CoS2 [Pa-3], (001) face, film thickness 8.1 Å
functional: PET-OMat-S (machine-learned potential)
surface energy σ: 0.27 J/m²

TiPdSi2 [Pmn21], (100) face, film thickness 5.9 Å
functional: r²SCAN
remark: doubtful: it includes the strain energy of another functional's geometry
surface energy σ: 1.22 J/m²

marcasite FeS2 [Pnnm], (001) surface, 8.5 Å film
functional: PET-OMat-S (machine-learned potential)
surface energy σ: 1.22 J/m²

CrNi3 [P-6m2], (11-20) surface, 6.2 Å film
functional: GGA-PBEsol
remark: doubtful
surface energy σ: 2.89 J/m²